First-principles data

Formula & Symmetry & System & Method & Remark & Result \\
\hline
4H-SiC & P6$_{3}$mc & magnesium on the silicon site adjacent to boron on the carbon site, hexagonal Si site plus cubic (k) C site, M(q = 0) = 1 μ_B, M(q = -1) = 0 μ_B & HISS & one charge is never the lowest (negative U) & ΔQ (0/-1) 0.89 amu^½ Å; largest shift in atomic position between the relaxed 0 and -1 charge states 0.09 Å \\
alpha-quartz SiO2 & P3221 & As on Si's site next to C on O's site, net spin 1 μB at charge 0 and 0 μB at charge -1 & DD-r2SCAN & it has rearranged away from the named sites & ΔQ (0/-1) 2.55 amu^½ Å; largest shift in atomic position between the relaxed 0 and -1 charge states 0.17 Å \\
hexagonal GaN & - & magnesium on the gallium site adjacent to cadmium on the gallium site, μ$_{tot}$(q = 0) = 2 μB, μ$_{tot}$(q = -1) = 1 μB & DD-r2SCAN & - & ΔQ (0/-1) 1.39 amu^½ Å; largest shift in atomic position between the relaxed 0 and -1 charge states 0.07 Å \\
baddeleyite-type HfO$_{2}$ & - & aluminum on the hafnium site adjacent to aluminum on the hafnium site, spin state with total moment 1 μB for defect charge -1 and 0 μB for defect charge -2, metastable form of the defect at charge -1 & HSE06 & one charge is never the lowest (negative U) & ΔQ (-1/-2) 2.85 amu^½ Å; largest shift in atomic position between the relaxed -1 and -2 charge states 0.25 Å \\
beta-Si$_{3}$N$_{4}$ & P6$_{3}$/m & silicon-on-nitrogen antisite defect adjacent to magnesium on the silicon site, 3-fold Si-coordinated N site, mean distance 1.73 Å, total magnetic moment 1 μB for q = 0 and 0 μB for q = -1, metastable configuration for q = -1 & r2SCAN & - & ΔQ (0/-1) 1.77 amu^½ Å; largest shift in atomic position between the relaxed 0 and -1 charge states 0.27 Å \\
diamond cubic Si & - & substitutional zinc adjacent to substitutional germanium, μ$_{tot}$(q = 0) = 2 μB, μ$_{tot}$(q = -1) = 1 μB & r2SCAN & the spin is unsure; depends on the cell's size & ΔQ (0/-1) 1.03 amu^½ Å; largest shift in atomic position between the relaxed 0 and -1 charge states 0.06 Å \\